DFT results

GGA-PBEsol predicts that LiGa in No. 227 (-3% (001) biaxial strain, out-of-plane dimension fixed) (remark: without LO-TO splitting) has an ω$_{max}$(Γ) of 397 cm^-1.
PET-OMat-S (machine-learned potential) predicts that CoTi$_3$ in No. 123 (remark: without LO-TO splitting) has an ω$_{max}$(Γ) of 272 cm^-1.
MACE-MPA-0 (machine-learned potential) gives MgCuO2 in P-4m2, No. 115 (remark: without LO-TO splitting) an ω$_{max}$(Γ) of 529 cm^-1.
GGA-PBEsol gives beta-LiPb in No. 221 (remark: without LO-TO splitting) an ω$_{max}$(Γ) of 256 cm^-1.